{"compound": "a-InGaZnO4 obtained at a quenching rate of 3 K ps⁻¹", "system": "In atom (bonded to 5 O; 3.30 Å from the defect) at interstitial H (charge +1; as a hydroxyl; nearest metals Ga at 2.5 Å, Zn at 2.7 Å, Zn at 2.7 Å, In at 2.8 Å and Zn at 2.8 Å)", "method": "LAK on r²SCAN geometries", "remark": "such values missed their lab check, which had only other elements; a learned potential made the glass", "indium-115 quadrupolar coupling C_Q [MHz]": 137}